{"compound": "short-circuited RhAl(001)/wz-Zn0.67Mg0.33O(0001)/RhAl(001) heterostructure with each electrode terminated by its Rh plane", "system": "8 cation planes thick, ordered alloy with zigzag chains of the rarer cation, CsCl-type RhAl strained to fit the film, abrupt single-domain model", "method": "r²SCAN+rVV10", "remark": "this method missed its lab check; the electrode is strained by up to 5.8%; includes any change in the interface's bonding", "change in electron barrier height on polarisation reversal (pointing away from the electrode minus towards it) [eV]": -0.22, "eff. screening length [Å]": -0.012}